Calculated properties

r2SCAN+rVV10 gives a C atom (bonded to O and 2 C, and to Mo of the surface; C-O 1.40 Å, C-C 1.46 to 1.51 Å, C-surface Mo 2.22 Å; one of 2 alike) of intact adsorbed Ru(acac)3 on bare Mo(110) (coverage 0.65 per nm²) (remark: partly dissociated, with a bond stretched by over 18%; at best metastable, as a reacted form is lower) a vertical distance above the highest heavy atom of the adsorbate-free surface of 2.2 Å.
harmonic transition-state theory on optB88-vdW//rev-vdW-DF2 gives the reaction Ru(cymene)(chd)* + O* → Ru(cyclo[CH2CHCHCHCHCH])(cymene)* + OH* on Ru(10-11) (chd: 1,3-cyclohexadiene, cymene: p-cymene) (remark: the same calculation in rev-vdW-DF2 missed its lab check on barriers; an adsorbate's ring lies on the surface, and has nearly left its metal) a log10 of the reverse reaction rate per site in s⁻¹ at unit coverages and 300 °C of -25.0.
one-shot HSE06 on r2SCAN+rVV10 orbitals and geometries predicts that a freestanding ZrO2 membrane with (110) faces and 4 cation layers, derived from the centrosymmetric Pbcn polymorph (indexed with a = 5.0 Å, b = 5.6 Å, c = 5.2 Å, coverage of 2 H2O per 39 Å² on each surface) (remark: the same calculation in r2SCAN+rVV10 missed its lab check; the Pbcn crystal isn't quite a minimum; the bare film is only metastable; it may have no barrier to the lower form; only metastable) has an adsorption energy per H2O relative to the bare film (negative if favorable) of -1.653 eV.
HSE06-D3(BJ)//r2SCAN+rVV10 with a CCSD(T) cluster correction gives the reaction O-H* + BCl3 + H2O → O-BCl2* + HCl + H2O (first ligand exchange) on OH-terminated α-cristobalite SiO2(101) with 4.9 OH nm⁻² as single silanols (1.63 nm² surface cell) (remark: r2SCAN+rVV10 missed its lab check on barriers) a reaction barrier measured from an intermediate of 0.52 eV, a ΔETS (vs. separated reactants) of -1.29 eV, a reverse energy barrier starting from an intermediate of 0.47 eV and an overall energy barrier including desorption (largest rise from any state to a subsequent one) of 1.07 eV.